Crystal & System & Functional & Remark & Result \\
\hline
decomposition of adsorbed Al(acac)(CH$_3$)$_2$ to adsorbed Al(CH$_3$)$_2$ and an adsorbed acetylacetonate ligand on the Al/Rh-terminated (110) surface of RhAl & acac: acetylacetonate & rev-vdW-DF2 & this method missed its lab check; only an estimate, as no saddle converged & activation barrier from the adsorbed reactant 1.17 eV; energy of the transition state relative to the gas-phase reactant -0.36 eV \\
amorphous phase of In-Ga-Zn-O with 1:3:6 cation stoichiometry & O atom (bonded to 1 In, 1 Ga and 2 Zn; 2.76 Å from the defect) at an O vacancy holding two H (charge 0; as two H on metals; the missing O was bonded to 1 Ga and 3 Zn; nearest metals Zn at 2.0 Å, Zn at 2.1 Å, Ga at 2.6 Å, Zn at 2.8 Å and Zn at 3.3 Å) & r2SCAN & not checked against measurements; a learned potential made the glass; with the core hole its sign may differ & initial-state O 1s binding-energy shift (relative to its element's mean in the defect-free film) 0.47 eV; initial-state O 1s binding-energy shift (relative to the same atom without the defect) 0.39 eV \\
CH3CHCH3 adsorbed on Al-terminated Al3Ti(110) & - & optB88-vdW//rev-vdW-DF2 & the same calculation in rev-vdW-DF2 missed its lab check & formation energy (against CH4(g) and H2(g)) 1.68 eV \\
gas-phase reaction Al(Me-amd)(C2H5)2 → Al(C2H5)2 + Me-amd & Me-amd: N,N'-dimethylacetamidinate & a collision-limit estimate on PBE0-D3(BJ) with Lindemann falloff & not checked against measurements & log10 of an upper bound on the rate constant in s⁻¹ (300 °C, in 100 Pa of N2) -23.5 \\
the reaction WO2Cl2* → WOCl2* + O* on W(110) & - & rev-vdW-DF2 & this method missed its lab check; the saddle has no imaginary mode on a rigid slab; it probably has a faster way to split; further bonds break past the saddle & energy of the transition state relative to the gas-phase reactant -3.81 eV \\
O at the Mo/TaN coincidence phase boundary, (110) plane of Mo against the Ta-terminated (0001) plane of WC-type TaN & Γ = 1/1.05 atoms/nm², 15:14 interface supercell, twisted by 0.4°, TaN lattice strained 1.4% and -0.7% & r2SCAN & not checked against measurements; an idealized interface, with no sites tried inside the TaN & segregation energy from an interstitial site in bulk Mo (negative if bound) (most stable site) -2.62 eV \\
vacuum-separated ZrO$_2$ (001) slab containing 7 cation layers and constructed from the monoclinic structure (space group P21/c) & uncovered surfaces & r2SCAN+rVV10 & not checked against measurements & spacing between cation layers 1 and 2 (counted from the surface, mean of both faces) 2.658 Å; spacing between cation layers 2 and 3 (counted from the surface, mean of both faces) 2.647 Å; spacing between cation layers 3 and 4 (counted from the surface, mean of both faces) 2.638 Å \\
surface reaction RhCl3* + Al* ⟶ RhCl2* + AlCl* on the Rh(111) slab & - & harmonic transition-state theory on r2SCAN+rVV10//rev-vdW-DF2 & the same calculation in rev-vdW-DF2 missed its lab check on barriers; a lower minimum than the products' lies just after the saddle; no saddle, as the path falls straight to the products; the slab's lower magnetic state isn't used & log10 of the backward rate constant in s⁻¹ (300 °C, per site at unit coverages) 4.3 \\
H-terminated Si$_{0.5}$Ge$_{0.5}$(100)-(2×1) (one H per dimer atom) after adsorption of 3.3 O atoms/nm² & reaction H2O(g) → O(surface) + H2(g), 1.23 nm² slab cell & HSE06//r2SCAN+rVV10 & r2SCAN+rVV10 missed its lab check on metals; a rebuilt layer, which a real surface needn't reach; one random arrangement of the alloy & mean reaction energy (from zero up to this coverage) -1.03 eV \\
amorphous In-Zn oxide (In:Zn = 1:1) & Zn atom (neighbours O at 1.93, 1.96, 2.00 and 2.01 Å; nearest metal Zn at 2.79 Å; 2.26 Å from the defect) at an O vacancy (charge +2; the missing O was bonded to 1 In and 3 Zn; nearest metals Zn at 2.3 Å, Zn at 2.3 Å, Zn at 2.5 Å, In at 2.5 Å and Zn at 3.0 Å) & r2SCAN & not checked against measurements; a learned potential made the glass; without the cell's charged background, about 0.2 eV higher per unit of positive charge; with the core hole its sign may differ & initial-state Zn 1s binding-energy shift (relative to its element's mean in the defect-free film) 0.56 eV; initial-state Zn 1s binding-energy shift (relative to the same atom without the defect) 1.20 eV \\
CH2CCH adsorbed on Si-terminated CoSi2(111) & - & rev-vdW-DF2 & - & shortest bond from adsorbate C to surface Si 1.85 Å; shortest bond from adsorbate C to surface Co 2.05 Å; C-H bond length within the adsorbate 1.10 Å; longest C-C bond length within the adsorbate 1.52 Å \\
Ce-doped polar orthorhombic Hf$_{0.5}$Zr$_{0.5}$O$_2$ (Pca2₁) with Ce on 6.25% of cation sites & ε$_{biax}$ = -1%, (111) film, one Hf$_{15}$Zr$_{15}$Ce$_2$O$_{64}$ SQS, monodomain, axes: 1 long, 3 along P (P = 0 in fluorite) & PBEsol & not checked against measurements & piezoelectric constant e33 -1.62 C/m²; piezoelectric constant e31 -1.27 C/m²; piezoelectric constant e32 -1.57 C/m²; piezoelectric constant e15 -0.14 C/m²; piezoelectric constant e24 0.75 C/m² \\
intermediate in the aqueous cleavage of the Si-H bond of SiH-H on an edge of a ten-atom cage cut from silicon and capped with H, as on a (100) face (a cluster model of silicon) by HF2⁻ & 3 further explicit waters, etchant at 1 mol/L, associative path; at this point: adduct & B3LYP-D4/C-PCM & - & Si-H distance (bond to the leaving group) 1.498 Å; Si-F distance (new bond) 1.842 Å; angle between the new bond and the bond to the leaving group 87 degrees \\
gas-phase dissociative electron attachment e⁻ + SnMeF2 → SnMeF⁻ + F & - & CCSD(T)//ωB97X-D3(BJ) & not checked against measurements & thermochemical threshold energy at 0 K 2.65 eV \\
single N-for-O substitution in an amorphous oxide with cation composition In:Ga:Zn = 4:2:3 & in place of an O atom that was bonded to Ga at 1.89 and 1.92 Å and In at 2.29 and 2.30 Å, Fermi level at the bottom of the conduction band, with 1/2 N$_2$ and 1/2 O$_2$ as references & HSE06 (relaxed in HSE06) & a learned potential made the glass; not checked against measurements, and a related check on crystals missed; one site in one model & formation energy (charge +1) 5.00 eV; formation energy (charge 0) 4.45 eV; formation energy (charge -1) 3.52 eV \\
clean, stepped (001) surface of silicon (2×1, SB steps, rebonded edge) & reaction GeCl2(g) → GeCl2* (addition to dangling bonds; the Ge atom bridges the two sites) at two neighbouring rebonded atoms at a step's foot (bare Si and bare Si), in-plane supercell area 4.73 nm² & r2SCAN+rVV10 & not checked against measurements; a structure isn't fully relaxed; the steps were kept buckled, though a level form with spins is lower in some methods & reaction energy (from the separated reactants to the product) -2.45 eV \\